{"compound": "NbNiSi2", "space_group": "P4/nmm", "method": "TM", "net magnetic moment [μB per atom]": 0.1}
{"compound": "intermetallic HfZnGa2", "space_group": "P4/mmm", "method": "PET-OMat-S (machine-learned potential)", "shear modulus (Hill average) [GPa]": 53.95, "Young's modulus (Hill average) [GPa]": 136.9, "elastic constant C11 [GPa]": 168.1, "elastic constant C12 [GPa]": 59.85, "elastic constant C13 [GPa]": 62.34, "elastic constant C33 [GPa]": 182.9}
{"compound": "intermetallic Mg2PdAu6(0 1 0) slab", "space_group": "C2/m", "system": "film thickness 5.9 Å", "method": "rev-vdW-DF2", "density of states within about 0.2 eV of the Fermi level [states/eV per atom]": 0.402}
{"compound": "potassium palladium selenide K2PdSe2", "space_group": "Immm", "system": "neutral selenium-on-palladium antisite defect, 35-atom simulation cell", "method": "DFT-HSE06", "calculated widest gap near the Fermi level [eV]": 1.718, "calculated gap between filled and empty levels [eV]": 1.718}